DFT results

Compound; System; Functional; Remark; Result
clean Si(001)-2×1, strained by −1.5% in its plane; reaction As (adatom) + Si (top layer) → As (top layer) + Si (adatom) (an adatom's exchange into the top layer), 2.29 nm² cell; r2SCAN+rVV10; -; "change in activation barrier due to zero-point energy -0.02 eV; ΔZPE of reaction -0.01 eV"
CHCHCHCH(CH)O(ads) → CHCHCHCH(C)O(ads) + H(ads) on the Mo(111) surface; -; rev-vdW-DF2; -; "breaking C-H bond distance at the TS 1.52 Å; rigid-slab imaginary frequency at the first-order saddle point, given as a positive number 822 cm⁻¹; transition-state net Bader charge of the adsorbate -2.44 e; ZPE difference between transition state and initial state -0.09 eV"
aqueous [Zn(C6H4O2)(H2O)4]; "octahedral, singlet, ligand bound by 2 phenolic O; ligand, in any protonation state: catecholate"; B3LYP-D4/C-PCM with 12 explicit outer waters; -; "mean bond length from Zn to the ligand's phenolic O 2.055 Å; average Zn–O distance to the coordinated water molecules 2.184 Å; number of H-bonds donated to outer-shell waters 7; H-bond count with outer waters (solute as acceptor) 6"
a shorted capacitor of tetragonal (P4mm) PbTiO3 (001) between Al(001) electrodes; 17 cation planes thick, ending in TiO2, fcc Al strained to fit the film, abrupt single-domain model; PBEsol on r2SCAN+rVV10 geometries; "not checked against measurements; sensitive to the k-mesh; carriers spilled into the film in r2SCAN+rVV10, so barriers and fields reflect a pinned band edge, not the interface"; electric field in the film perpendicular to the interfaces (positive in the polarisation direction) -0.5 MV/cm